Calculated properties

r2SCAN+SOC predicts that Sn4CdTe5 [I4/mmm] (remark: doubtful: it includes the strain energy of another functional's geometry) has a ΔHf of -0.27 eV/atom.

PBEsol+DMFT predicts that Al5Ni2Co2Ru(11-20) surface [Cm] (4.1 Å film) has a largest long-lived d-shell local moment in the paramagnetic state of 0.494 μB, a largest equal-time local magnetic moment of any d shell of 1.445 μB and a quasiparticle mass enhancement of 1.549.

DFT-r2SCAN gives PdNb5Ta2 [I4/mmm] a density of states within about 0.4 eV of the Fermi energy of 0.983 states/eV per atom.

r2SCAN+D3(BJ)-ATM gives a Sb-for-Se substitution (Sb_Se) (next to 3 Ta) in MoTaS3Se [P3m1] (1 in 6) a substitution energy of 2.11 eV.

DFT-HSE06 predicts that PdRb2F3Cl(110) surface [Amm2] (8.9 Å film) has a CBM depth below vacuum of 2.40 eV.

DFT-r2SCAN predicts that a thin (100)-oriented layer of SnTi5 (about 8 Å thick, with Zr for the outermost Ti) has a density of states within about 0.2 eV of the Fermi energy of 1.000 states/eV per atom.

MS-B86bl gives NbWPtAl5 [Pmm2] a calculated band gap Eg of 0.00 eV.

r2SCAN+SOC gives a Ta-for-Hf substitution (Ta_Hf) in AlPtRhHf [I-4m2] (1 in 8) (remark: doubtful: it includes the strain energy of another functional's geometry) a substitution energy of 1.32 eV.

PBEsol+DMFT predicts that a neutral Co interstitial in Sc3CoIn2 [P4/mmm] (24-atom cell) has a largest long-lived d-shell local moment in the paramagnetic state of 0.597 μB and a largest equal-time local magnetic moment of any d shell of 1.509 μB.

DFT (LDA) gives RhScLaSi2(100) surface [I-4m2] (6.2 Å film) a density of states within about 0.2 eV of the Fermi energy of 0.633 states/eV per atom.

DFT-PBEsol predicts that Ag substituting for Si in hexagonal diamond Si [P63/mmc] (1 in 48) has a calculated gap between the highest occupied and lowest unoccupied levels of 0.000 eV.

DFT-HSE06 predicts that Au3Pd8(100) surface [C2/m] (8.5 Å film) has a density of states within about 0.2 eV of the Fermi energy of 0.689 states/eV per atom.

DFT-PBEsol predicts that the neutral Po vacancy (V_Po) (site 1 of 3) in Rb2Po3 [Cc] (30-atom cell, Rb-rich) has a ΔEf of -0.15 eV.

DFT-r2SCAN gives an Y-for-Sr substitution (Y_Sr) in CaSrBa2 [P4/mmm] (1 in 8) a density of states within about 0.4 eV of the Fermi energy of 1.488 states/eV per atom.

HSEsol gives the (010) surface of Ba2N2F [C2/c] (8.2 Å film) a calculated band gap Eg of 0.68 eV.

r2SCAN+rVV10 predicts that Sb2AsS2 [C2/m] has a length of lattice vector a of 10.89 angstrom, a unit-cell parameter b of 3.952 angstrom, a length of lattice vector c of 12.54 angstrom and a conventional unit cell angle β of 114.6 °.